When CdSiTe2 in P-6m2 is calculated with rev-vdW-DF2, the density ρ is 5.043 g/cc, the mean distance to the closest neighbouring atom is 2.706 Å, the a-axis lattice constant is 4.791 Å, the unit cell dimension c is 13.11 Å and the average distance from the Te site to its first coordination shell is 2.742 Å.